DFT results

[HSE06 hybrid DFT] Sc5ZrAu4 in P4/mmm, (110) surface, 9.4 Å film: calculated electronic band gap = 0.00 eV
[HSEsol] NbRu3 in No. 194, (0001) surface plane, 4.3 Å film: calculated electronic band gap = 0.00 eV; vs measured: bulk NbRu3 (phase not stated): band gap = 0 eV (a metal, no gap)
[r2SCAN meta-GGA] VSnS2Se2 in Pm, sheet, 2 layers: calculated electronic band gap = 0.00 eV
[HSE06 hybrid DFT] VRh2 in No. 69: calculated electronic band gap = 0.00 eV
[HSE06 hybrid DFT] Zr3PdAu2Zn3 in No. 189: calculated electronic band gap = 0.00 eV
[HSE06 hybrid DFT] ScPdIn2 in No. 12, (110) surface plane, 9.0 Å film: calculated electronic band gap = 0.00 eV
[r2SCAN+rVV10] H2CoO2 in P-3m1, sheet, 3 layers: calculated electronic band gap = 0.00 eV
[HSE06 hybrid DFT] TaCoCuAl in No. 216: calculated electronic band gap = 0.44 eV
[HISS] Cu3SbTe4 in No. 121, (100) surface plane, 9.0 Å film: calculated electronic band gap = 0.00 eV
[r2SCAN+SOC] CaMgAuIn in No. 12, (110) surface plane, 8.2 Å film: calculated electronic band gap = 0.00 eV
[HSE06 hybrid DFT] Ag2Cu2TeO6, (010) film, about 9 Å thick (on the ordered crystal's own axes), with Cr for the outermost Cu (remark: doubtful): calculated electronic band gap = 0.35 eV
[HISS] Mg2CdZnSe4 in No. 121, (100) surface plane, 5.9 Å film: calculated electronic band gap = 1.98 eV
[HSE12] Au7CdInGa2 in No. 5: calculated electronic band gap = 0.00 eV
[DD-RSH-CAM] Ag2In2STe2Se in No. 5: calculated electronic band gap = 1.25 eV
[HSE06 hybrid DFT] CuAgIn2Sb2S8 in No. 44: calculated electronic band gap = 0.00 eV
[DFT-LDA] BaAl2Te4 in No. 125, (100) surface plane, 12.7 Å film: calculated electronic band gap = 1.79 eV